DFT results

When the etch step (*O)SiF3 + HF(g) + HF(g) → *OH + HF(g) + SiF4(g) (HF breaking the last Si-O back bond, with a second HF as the proton's relay; once the site has reacted with 1 HF) on α-quartz SiO2(0001) with 9.7 geminal silanols per nm² (1.44 nm² cell) is calculated with r2SCAN+rVV10 (remark: other bonds change too), the length of the new O-H bond in the product is 0.98 Å.